Calculated properties

At the r²SCAN+rVV10 level, the polar Pca2₁ phase of Hf0.5Zr0.5O2 with 12.5 cat.% Tb and compensating vacancies on 3.12% of O sites (fully relaxed, single Hf14Zr14Tb4O62 SQS) shows a mean Born effective charge of Tb of 3.99 e, a mean Born effective charge of Hf of 5.17 e, a mean Born effective charge of Zr of 5.28 e and a mean Born effective charge of O of -2.62 e.